Task: estimate the r2SCAN+U result for triclinic ZnFeO₃ [No. 2].
Answer: electron effective mass at 21° from the normal to the ac plane 2.4 m₀, electron mass 5° off the c-axis 8.3 m₀ and effective mass of electrons at an angle of 3° to the normal of the (100) plane 20 m₀

Task: estimate the DFT (r2SCAN) result for rhombohedral Pr₆MoO₁₂ [No. 148].
Answer: electron mass m* in the basal (ab) plane 19 m₀ and me*[001] 5.5 m₀